Computed values

a-InGaZnO4, In atom (bonded to 5 O; 3.80 Å from the defect) at an O vacancy holding two H (charge +2; as one H on metal and a hydroxyl; the missing O was bonded to 1 In, 1 Ga and 1 Zn; nearest metals Ga at 1.8 Å, In at 2.4 Å, Zn at 2.5 Å, Zn at 3.0 Å and Ga at 3.6 Å) by r2SCAN (remark: such values missed their lab check, which had only other elements; a learned potential made the glass) => ¹¹⁵In quadrupole coupling C_Q (eQV_zz/h) 170 MHz, η_Q 0.71